Calculated properties

- marcasite-type iron diphosphide: r²SCAN density 5.19 g/cm³, energy above competing phases -37 meV/atom, cohesive energy 4.25 eV/atom; vs experiment: density 5.12 g/cm³ (X-ray)
- Na2H4Te2O7 [P-1]: r²SCAN density 3.56 g/cm³, energy above competing phases -10 meV/atom, cohesive energy 3.69 eV/atom
- Cu2MoSe4 [I-42m, no. 121]: r²SCAN density 5.23 g/cm³, energy above competing phases 10 meV/atom, cohesive energy 3.79 eV/atom
- Tb5GeSi2 [I4/mcm]: r²SCAN density 7.86 g/cm³, energy above competing phases 44 meV/atom, states at Fermi level 0.90 per eV per atom
- Co2Sn13 [P-1, no. 2]: r²SCAN density 7.11 g/cm³, energy above competing phases 126 meV/atom, cohesive energy 3.33 eV/atom, states at Fermi level 0.35 per eV per atom
- SmCrTeO6 [P-31c]: PBE0 density 6.20 g/cm³, energy above competing phases -24 meV/atom
- Ga2GeBi2 [C2/m, no. 12]: r2SCAN+rVV10 density 8.17 g/cm³, energy above competing phases 171 meV/atom, cohesive energy 2.87 eV/atom, states at Fermi level 0.32 per eV per atom
- Ag2ZrTeO6 [R-3, no. 148]: r2SCAN+rVV10 density 7.23 g/cm³, energy above competing phases -7 meV/atom, cohesive energy 4.85 eV/atom
- Ba4InSbO8 [Cmmm, no. 65]: r²SCAN density 6.53 g/cm³, energy above competing phases -55 meV/atom, cohesive energy 5.10 eV/atom
- Th3PS2 [Immm, no. 71]: r²SCAN density 9.10 g/cm³, energy above competing phases 1 meV/atom, cohesive energy 6.48 eV/atom, states at Fermi level 0.59 per eV per atom
- Ba2CeTa2N6 [I4/mmm, no. 139]: r²SCAN density 8.17 g/cm³, energy above competing phases -58 meV/atom, cohesive energy 6.28 eV/atom
- Zr4NbTe4 [I4/m]: r²SCAN density 7.17 g/cm³, energy above competing phases -1 meV/atom, cohesive energy 5.17 eV/atom, states at Fermi level 0.46 per eV per atom